Simulation summary

DFT (PBEsol) predicts that Hf2AuIn in I4/mmm has a density of states within about 0.4 eV of the Fermi level of 0.834 states/eV per atom.
SCAN predicts that BaSrGa6Al2 in P4mm (1/1 superlattice) has a density of states within about 0.4 eV of the Fermi level of 0.268 states/eV per atom.
HISS gives CaCdGa3 in I-4m2 a density of states within about 0.4 eV of the Fermi level of 0.176 states/eV per atom.
HSE06 hybrid DFT gives TaMoRh2 in P4/mmm (1/1 superlattice) a density of states within about 0.4 eV of the Fermi level of 0.545 states/eV per atom.